tetragonal Ag2AlBSe4 (I-4) was studied in SevenNet-l3i5 (machine-learned potential) (remark: without LO-TO splitting), where its highest-frequency Γ mode without LO–TO splitting equals 564 cm^-1.
tetragonal Mg3ZnN2O (P4/mmm) was studied in DFT-PBEsol (remark: without LO-TO splitting), where its highest-frequency Γ mode without LO–TO splitting equals 738 cm^-1.
Within PET-OMat-S (machine-learned potential), tetragonal CoAg2Cu2 (I4/mmm) (remark: without LO-TO splitting) is found to have a highest-frequency Γ mode without LO–TO splitting of 235 cm^-1.
triclinic Ag2Zn2AlGaSe6 (P1) was studied in DFT-PBEsol (remark: without LO-TO splitting), where its highest-frequency Γ mode without LO–TO splitting equals 372 cm^-1.
tetragonal Pb2CdNSb (P4/mmm) was studied in PET-OMat-S (machine-learned potential) (remark: without LO-TO splitting), where its highest-frequency Γ mode without LO–TO splitting equals 487 cm^-1.
Within MACE-MPA-0+D3(BJ) (machine-learned potential), tetragonal SnZrO3 (P4mm) (remark: without LO-TO splitting) is found to have a highest-frequency Γ mode without LO–TO splitting of 588 cm^-1.
Within Stillinger-Weber (force field), hexagonal ordered Hg0.5Zn0.5Se (P63mc) (remark: without LO-TO splitting) is found to have a highest-frequency Γ mode without LO–TO splitting of 317 cm^-1.
rhombohedral TiSHCl (R3m) was studied in rev-vdW-DF2 (remark: without LO-TO splitting), where its highest-frequency Γ mode without LO–TO splitting equals 1294 cm^-1.
orthorhombic Ni2PtAl5 (Imm2) was studied in EAM (force field) (remark: without LO-TO splitting), where its highest-frequency Γ mode without LO–TO splitting equals 312 cm^-1.
hexagonal Mo3AlC2 (P63/mmc) was studied in PET-OMat-S (machine-learned potential) (remark: without LO-TO splitting), where its highest-frequency Γ mode without LO–TO splitting equals 624 cm^-1.
Within PET-MAD-S 1.6 (machine-learned potential), PbMgSSe (R-3m) (remark: without LO-TO splitting) is found to have a highest-frequency Γ mode without LO–TO splitting of 319 cm^-1.
Within PET-OMAD-S (machine-learned potential), NaTlAu2I4 (I222) (remark: doubtful: it relaxed to a cell whose proportions differ from the given one's by over 8%; without LO-TO splitting) is found to have a highest-frequency Γ mode without LO–TO splitting of 193 cm^-1.
Within MACE-MPA-0 (machine-learned potential), tetragonal NiAuSn (I4/mmm) (remark: without LO-TO splitting) is found to have a highest-frequency Γ mode without LO–TO splitting of 162 cm^-1.
alpha-Y2Si2O7 was studied in DFT-PBEsol (remark: without LO-TO splitting), where its highest-frequency Γ mode without LO–TO splitting equals 1016 cm^-1.
Within PET-MAD-S 1.6 (machine-learned potential), monoclinic Sr2Ba2Mg2P2BiSb (Cm) (remark: without LO-TO splitting) is found to have a highest-frequency Γ mode without LO–TO splitting of 270 cm^-1.
Within rVV10, monoclinic MgCr2Cl6 (C2/m) (remark: without LO-TO splitting) is found to have a highest-frequency Γ mode without LO–TO splitting of 328 cm^-1.
triclinic C2H7ClN4O4Se (P-1) was studied in rVV10 (remark: without LO-TO splitting), where its highest-frequency Γ mode without LO–TO splitting equals 3493 cm^-1.
Within EAM (force field), orthorhombic NiAl3 (Pmmm) (remark: without LO-TO splitting) is found to have a highest-frequency Γ mode without LO–TO splitting of 371 cm^-1.
triclinic HgGa2O2Se2 (P1) was studied in DFT-PBEsol (remark: without LO-TO splitting), where its highest-frequency Γ mode without LO–TO splitting equals 648 cm^-1.
Within SevenNet-l3i5+D3(BJ) (machine-learned potential), orthorhombic BaYLiSSe2 (Cmcm) (remark: without LO-TO splitting) is found to have a highest-frequency Γ mode without LO–TO splitting of 377 cm^-1.
Within SevenNet-l3i5 (machine-learned potential), rhombohedral ScGaO3 (R-3c) (remark: without LO-TO splitting) is found to have a highest-frequency Γ mode without LO–TO splitting of 672 cm^-1.
CsY2TlTe4 (P-6m2) was studied in PET-MAD-S 1.6 (machine-learned potential) (remark: without LO-TO splitting), where its highest-frequency Γ mode without LO–TO splitting equals 193 cm^-1.
Within MACE-MPA-0 (machine-learned potential), trigonal Zn3Hg3Se5Te (P3m1) (remark: without LO-TO splitting) is found to have a highest-frequency Γ mode without LO–TO splitting of 204 cm^-1.
MoCr3Al2C2 (P3m1) was studied in DFT-HSE06 (remark: without LO-TO splitting), where its highest-frequency Γ mode without LO–TO splitting equals 723 cm^-1.